Simulation summary

formula; method; work of separation [J/m²]; shortest interatomic distance across the interface [Å]; interface dipole potential step ΔV [eV]
orthorhombic NaAlF4(010)/olivine-type Ca2GeO4(010) interface; r²SCAN+rVV10; 0.739; 2.22; 0.500
R-3c AlF3(10-11) on P63/mmc WSe2(0001); r²SCAN+rVV10; 0.167; 3.03; 0.143
fluorite CaF2(110)/orthorhombic YAlO3(001) interface; r²SCAN+rVV10; 1.44; 2.24; -2.81
cubic KMgF3(100)/cubic CaS(100) interface, coincidence cell 2; r²SCAN+rVV10; 0.528; 2.41; 0.0274